Calculated properties

WAg in Cmme, orthorhombic, (110) facet, 10.3-Å-thick slab
functional: r2SCAN+D3(BJ)-ATM
work function φ: 4.35 eV